Crystal, Symmetry, Method, Result
tetragonal ScBiO3, "P4mm, no. 99", HSE, calculated band gap Eg 2.26 eV
monoclinic Mo5WN6, "C2/m, no. 12", GGA-PBEsol, average volume per atom 9.8 Å³ per atom
tetragonal AuInSb2, "P-4m2, no. 115", GGA-PBE, average volume per atom 33.3 Å³ per atom
tetragonal PbMgO2, "P4mm, no. 99", rev-vdW-DF2, unit-cell parameter a 3.985 Å; lattice parameter c 13.36 Å; D_calc 6.190 g/cm^3; average nearest-neighbor distance 2.144 Å